Calculated properties

formula & symmetry & theory & remark & calculated minimum vertical band gap [eV] \\
\hline
ordered HfS$_{1.2}$Se$_{0.8}$ & P3m1 & optB88-vdW & doubtful: the gap is so narrow that the bands may be crossed or inverted & 0.925 \\
ScI3 & P-31m & rev-vdW-DF2 & - & 2.044 \\